Computed values

[r2SCAN] AuPd6Fe (C2/m): shear modulus = 52 GPa, Young's modulus = 143 GPa
[r2SCAN+DMFT at 600 K with a fixed double counting] Co4Ge5 (P-4c2), double counting: fixed, bands: r2scan, kelvin: 600: magnetic-ion share of the DMFT DOS at the gap edge where that share is smaller (0 if gapless or if a wide band sets the gap) = 0.00 %
[r2SCAN] silver indium disulfide(11-20) slab (P63mc): E_surf = 0.40 J m-2
[r2SCAN] ZrCuBa2N3 (Cmme): atomic volume = 21.1 Å³ per atom
[r2SCAN+rVV10] CuRuO4 (Cmmm): largest site-resolved magnetic moment = 0.65 μ_B, magnetisation μ_0M = 0.00 T, absolute value of the spin polarization at E_F = 0.00 %, energetic preference for ferromagnetism over the lowest-lying alternative ordering = -34 meV per magnetic atom
[r2SCAN] Pd14InTe (P4/mmm), (110) surface: E_surf = 1.48 J m-2
[r2SCAN] YZnGaO4 (C2/c): ρ = 5.57 g/cm3, energy relative to competing phases = 41 meV atom⁻¹, cohesive energy per atom = 5.42 eV/atom
[a learned potential, on a structure that the potential relaxed and DFT didn't] Sc3B4C (C2/m): E_f (MLIP energy and geometry, not DFT-relaxed) = -0.785 eV/atom, ML-potential decomposition energy (negative if stable, structure relaxed by the potential and not by DFT) = 36 meV atom⁻¹